Formula	Space group	Theory	Remark	Energy relative to the Pm3̄ ordering [meV atom⁻¹]
V6AlSn	P-3	HSEsol	doubtful: it includes the strain energy of another functional's geometry	-32.00